Task: estimate the DFT-r2SCAN result for an O atom (bonded to 2 In and 2 Ga; 2.52 Å from the defect) at interstitial H (charge -1; as H on metal; nearest metals Ga at 1.7 Å, In at 1.9 Å, In at 2.9 Å, In at 3.2 Å and Ga at 3.6 Å) in amorphous In-Ga oxide (In:Ga = 2:1) (remark: such values missed their lab check; a learned potential made the glass; usually not the lowest form at this charge).
Answer: ¹⁷O C_Q -2.21 MHz and EFG asymmetry parameter η 0.55

Q: What does HSE06 on r2SCAN geometries give for an O atom (bonded to 3 Ga; 2.57 Å from the defect) at an O vacancy holding two H (charge 0; as two H on metals; the missing O was bonded to 3 Ga; nearest metals Ga at 2.0 Å, Ga at 2.1 Å, Ga at 2.5 Å, Ga at 3.4 Å and In at 3.5 Å) in amorphous In-Ga mixed oxide with a molar In-to-Ga ratio of 1:5 (remark: such values missed their lab check; a learned potential made the glass)?
A: The ¹⁷O C_Q is 5.69 MHz.

Q: What does DFT-r2SCAN give for an O atom (bonded to 2 In and 2 Ga; to 2 In and 1 Ga without the defect; 3.46 Å from the defect) at an O vacancy holding two H (charge +2; as one H on metal and a hydroxyl; the missing O was bonded to 2 Ga and 1 Zn; nearest metals Ga at 1.8 Å, Ga at 1.9 Å, Zn at 2.6 Å, Ga at 2.9 Å and Ga at 3.7 Å) in a-InGaZnO (In:Ga:Zn = 1:4:1) (remark: such values missed their lab check; a learned potential made the glass)?
A: The ¹⁷O C_Q is -2.06 MHz and the EFG asymmetry parameter η is 0.75.

Task: estimate the HSE06 on r2SCAN geometries result for an O atom (bonded to 2 Ga and 1 Zn; 3.33 Å from the defect) at an O vacancy (charge +2; the missing O was bonded to 3 Ga and 1 Zn; nearest metals Zn at 2.3 Å, Ga at 2.4 Å, Ga at 2.5 Å, Ga at 2.6 Å and Ga at 3.2 Å) in amorphous Ga-Zn mixed oxide with a molar Ga-to-Zn ratio of 5:1 (remark: such values missed their lab check; a learned potential made the glass; includes a lasting rearrangement of the glass).
Answer: ¹⁷O C_Q 5.64 MHz

Q: What does LAK on r2SCAN geometries give for an O atom (bonded to 4 In; 3.83 Å from the defect) at an O vacancy (charge 0; the missing O was bonded to 3 In and 1 Ga; nearest metals In at 1.7 Å, Ga at 1.8 Å, In at 2.2 Å, In at 2.6 Å and Ga at 3.0 Å) in amorphous In-Ga mixed oxide with a molar In-to-Ga ratio of 1:1 (remark: such values missed their lab check; a learned potential made the glass)?
A: The ¹⁷O C_Q is 2.32 MHz.

Q: What does DFT-r2SCAN give for an O atom (bonded to 1 In and 2 Ga at 1.82 to 2.18 Å) in amorphous In-Ga oxide (In:Ga = 1:2) (defect-free, quenched sample 4) (remark: such values missed their lab check; a learned potential made the glass)?
A: The ¹⁷O C_Q is 5.30 MHz and the EFG asymmetry parameter η is 0.68.

Task: estimate the DFT-r2SCAN result for an O atom (bonded to 1 In and 3 Zn at 1.92 to 2.24 Å) in a-InGaZnO (In:Ga:Zn = 1:3:6) (non-defective cell, melt-quench realization 5) (remark: such values missed their lab check; a learned potential made the glass).
Answer: ¹⁷O C_Q -2.19 MHz and EFG asymmetry parameter η 0.11

Task: estimate the LAK on r2SCAN geometries result for an O atom (bonded to 2 In and 2 Ga; 3.65 Å from the defect) at an O vacancy holding two H (charge +2; as one H on metal and a hydroxyl; the missing O was bonded to 1 In and 2 Ga; nearest metals Ga at 1.8 Å, In at 2.2 Å, Ga at 2.5 Å, Ga at 3.4 Å and Ga at 3.8 Å) in a-InGaZnO (In:Ga:Zn = 2:3:1) (remark: such values missed their lab check; a learned potential made the glass; the sign means little, as η is near 1).
Answer: ¹⁷O C_Q 2.40 MHz

Q: What does HSE06 on r2SCAN geometries give for an O atom (bonded to 3 In and 1 Zn at 1.95 to 2.18 Å) in amorphous In-Zn mixed oxide with a molar In-to-Zn ratio of 1:1 (non-defective cell, melt-quench realization 7) (remark: such values missed their lab check; a learned potential made the glass; the sign means little, as η is near 1)?
A: The ¹⁷O C_Q is 1.70 MHz.

Q: What does DFT-r2SCAN give for an O atom (bonded to 2 Ga and 1 Zn; 3.39 Å from the defect) at interstitial H (charge +1; as a hydroxyl; nearest metals Ga at 2.2 Å, Zn at 2.4 Å, Zn at 2.4 Å, Zn at 2.5 Å and In at 2.7 Å) in a-InGaZnO4 (cooling rate 3 K/ps) (remark: such values missed their lab check; a learned potential made the glass)?
A: The ¹⁷O C_Q is 5.08 MHz and the EFG asymmetry parameter η is 0.26.

Q: What does DFT-r2SCAN give for an O atom (bonded to 2 In and 1 Ga; 3.10 Å from the defect) at interstitial H (charge -1; as a hydroxyl; nearest metals Ga at 2.5 Å, In at 2.7 Å, Ga at 2.7 Å, In at 2.9 Å and Ga at 3.1 Å) in a-InGaZnO (In:Ga:Zn = 3:1:1) (remark: such values missed their lab check; a learned potential made the glass; it may ionize in a larger cell; metals trap two of the electrons, and in HSE06 such forms are almost never as stable as charge +1; includes a lasting rearrangement of the glass)?
A: The ¹⁷O C_Q is 3.99 MHz and the EFG asymmetry parameter η is 0.53.

Task: estimate the LAK on r2SCAN geometries result for an O atom (bonded to 3 Ga; 2.77 Å from the defect) at an O vacancy holding one H (charge -1; as H on metal; the missing O was bonded to 3 Ga; nearest metals Ga at 1.5 Å, Ga at 1.7 Å, Ga at 2.1 Å, Zn at 3.6 Å and Ga at 3.6 Å) in amorphous Ga-Zn mixed oxide with a molar Ga-to-Zn ratio of 2:1 (remark: such values missed their lab check; a learned potential made the glass; metals trap two of the electrons).
Answer: ¹⁷O C_Q 6.41 MHz

Q: What does HSE06 on r2SCAN geometries give for an O atom (bonded to 4 Zn at 1.91 to 1.99 Å) in amorphous In-Zn mixed oxide with a molar In-to-Zn ratio of 2:1 (non-defective cell, melt-quench realization 4) (remark: such values missed their lab check; a learned potential made the glass)?
A: The ¹⁷O C_Q is -1.14 MHz.

Q: What does LAK on r2SCAN geometries give for an O atom (bonded to 3 Ga; 3.12 Å from the defect) at an O vacancy holding one H (charge -1; as H on metal; the missing O was bonded to 2 Ga and 1 Zn; nearest metals Zn at 1.7 Å, Ga at 1.9 Å, Zn at 2.5 Å, Zn at 3.0 Å and Ga at 3.1 Å) in amorphous Ga-Zn mixed oxide with a molar Ga-to-Zn ratio of 1:1 (remark: such values missed their lab check; a learned potential made the glass; metals trap two of the electrons; includes a lasting rearrangement of the glass)?
A: The ¹⁷O C_Q is 4.48 MHz.

Task: estimate the HSE06 on r2SCAN geometries result for an O atom (bonded to 3 In at 2.03 to 2.24 Å) in In2O3 (amorphous) (non-defective cell, melt-quench realization 6) (remark: such values missed their lab check; a learned potential made the glass).
Answer: ¹⁷O C_Q -5.36 MHz

Task: estimate the DFT-r2SCAN result for an O atom (neighbours Zn at 1.89 Å (which has 3 O), Zn at 1.91 Å (4 O), Zn at 1.92 Å (4 O); 2.89 Å from the defect) at an O vacancy holding one H (charge -1; as H on metal; the missing O was bonded to 1 In and 3 Zn; nearest metals Zn at 1.5 Å, Zn at 1.9 Å, In at 2.2 Å, Zn at 2.7 Å and Zn at 2.9 Å) in amorphous In-Zn mixed oxide with a molar In-to-Zn ratio of 1:3 (remark: such values missed their lab check; a learned potential made the glass; it may ionize in a larger cell; metals trap two of the electrons, and in HSE06 such forms are almost never as stable as charge +1; the sign means little, as η is near 1).
Answer: ¹⁷O C_Q 2.61 MHz and EFG asymmetry parameter η 0.92